According to PBEsol, a neutral O vacancy (V_{O}) in layered LiTiO2 (28-atom host supercell, chemical potentials taken from the elemental phases) has a formation energy of 5.83 eV.

According to r2SCAN, the (001) surface of K (Im-3m) (13.0 Å film) has a workfunction of 2.11 eV. In experiments on K (bcc, Im-3m), the work function is 2.3 eV (polycrystal, photoelectric).

At the r2SCANh level, the (100) facet of KAgSb2S4 (No. 5) (thickness t = 6.8 Å) shows a calculated minimum direct energy gap of 2.444 eV.

According to LAK, Co3Cu (C2/m) has a DOS near E_F (about ±0.4 eV) of 0.633 states/eV per atom, a spin polarization around the Fermi energy of -60.56 % and a max. atomic spin moment m_s of 1.908 μB.